Ni2H (space group #166) by DFT (LDA) -> density of states within about 0.2 eV of the Fermi energy 1.191 states/eV per atom, average electron speed at the Fermi level 2.101 10⁵ m/s, near-EF spin polarization -36.65 %, largest on-site spin moment 0.154 μ_B
(001) MoTa2Si6 surface (space group #21), 13.1 Å film by DFT-PBE -> density of states within about 0.2 eV of the Fermi energy 0.587 states/eV per atom
(10-10) Sn2AuNi surface (space group #164), 10.8 Å film by DFT-PBE -> density of states within about 0.2 eV of the Fermi energy 0.609 states/eV per atom
GaAl2 (space group I4/mmm), (001) surface, 5.9 Å film by PBE+D2 (remark: doubtful) -> density of states within about 0.2 eV of the Fermi energy 0.498 states/eV per atom